Calculated properties

Calculations on the (100) face of monoclinic TiTa2Nb2N5 (space group C2/m) (13.9 Å film) with MACE-MPA-0 (machine-learned potential) yield a surface energy of 1.35 J/m².
Calculations on the (0001) face of corundum-type Ti2O3 (9.3 Å film) with SevenNet-l3i5 (machine-learned potential) yield a surface energy of 1.27 J/m².
With PBE, we obtain for the (0001) face of hexagonal Mn3Sn (space group P63/mmc) (6.5 Å film) a surface energy of 1.55 J/m².
Calculations on the (0001) surface of TiGe (space group P63/mmc) (15.2 Å film) with PBE yield a surface energy of 1.22 J/m².
Calculations on the (110) surface of Ru2GeSi (space group P4/mmm) (8.3 Å film) with PBE (remark: doubtful: it includes the strain energy of another functional's geometry) yield a surface energy of 1.39 J/m².
With PBE, we obtain for the (100) face of orthorhombic In3P2Sb (space group Imm2) (8.6 Å film) (remark: doubtful: it includes the strain energy of another functional's geometry) a surface energy of 0.43 J/m².
With PBEsol, we obtain for the (11-20) face of hexagonal ordered Ta0.5Nb0.5N (space group P-6m2) (8.9 Å film) (remark: doubtful: it includes the strain energy of another functional's geometry) a surface energy of 3.47 J/m².
With PBE+D3, we obtain for the (010) face of orthorhombic ordered Mg0.25Cd0.25Zn0.5O (space group Amm2) (11.8 Å film) (remark: doubtful: it includes the strain energy of another functional's geometry) a surface energy of 2.43 J/m².
Calculations on the (10-11) face of AlB2-type MoB2 (6.1 Å film) with PBEsol yield a surface energy of 1.44 J/m².
Calculations on the (11-20) face of rhombohedral InGaSbBi (space group R3m) (9.1 Å film) with PET-OMat-S (machine-learned potential) yield a surface energy of 0.27 J/m².
With r2SCAN, we obtain for the (010) face of orthorhombic GaAl2P2As (space group Imm2) (3.9 Å film) a surface energy of 0.74 J/m².
With MACE-MPA-0 (machine-learned potential), we obtain for the (100) surface of CaFeCoAs2 (space group I-4m2) (3.9 Å film) a surface energy of 1.11 J/m².
Calculations on the (10-10) face of NiAs-type NiBi (7.2 Å film) with PBE yield a surface energy of 0.68 J/m².
Calculations on the (110) face of tetragonal RhPt (space group P4/mmm) (5.8 Å film) with LDA (remark: doubtful: it includes the strain energy of another functional's geometry) yield a surface energy of 2.69 J/m².
With PBEsol, we obtain for the (10-10) face of hexagonal CsC8 (space group P6/mmm) (12.9 Å film) a surface energy of 2.62 J/m².
Calculations on the (0001) surface of ilmenite-type LiNbO3 (space group R-3) (18.9 Å film) with MACE-MPA-0 (machine-learned potential) yield a surface energy of 0.36 J/m².